DFT results

compound	symmetry	case	functional	calculated band gap [eV]
Mg2 S3 Se1 Zn2	P3m1, No. 156	-	r2SCANh	3.06
Al6WO12	R-3	-	PBE0	5.32
ordered NbAs$_{0.5}$P$_{0.5}$	Pmm2, No. 25	(1 0 0)-oriented surface, d$_{slab}$ = 15.2 Å	HSE06	0.00
Fe4 Ni1	I4/mmm, No. 139	(0 0 1)-oriented surface, d$_{slab}$ = 21.3 Å	PBE	0.00